DFT results

the Σ43 (761)[-111] symmetric tilt grain boundary in diamond-cubic Si was studied in HSE06 hybrid DFT (remark: from thin grains and few k-points, so it can be tenths of an eV off; may depend on the cell's size), where its calculated E_g equals 1.33 eV, its highest occupied level relative to the bulk valence band maximum equals 0.01 eV and its lowest empty level referenced to the bulk CBM equals 0.19 eV.